Crystal; System; Method; Remark; Segregation energy from a substitutional site in bulk Rh (negative if bound) (most stable site) [eV]
W segregated at the Σ3 (111)[1-10] symmetric tilt grain boundary in fcc Rh; one impurity atom per 0.75 nm²; PBEsol; the same calculation in r2SCAN missed its lab check; -0.07